Calculated properties

Crystal & Space group & Method & Mean atomic volume [Å3/atom] \\
\hline
CrPt2Cd & P4/mmm & DFT-r2SCAN & 15.7 \\
Ge1 O4 Pb2 & I4/mmm & DFT-PBEsol & 13.5 \\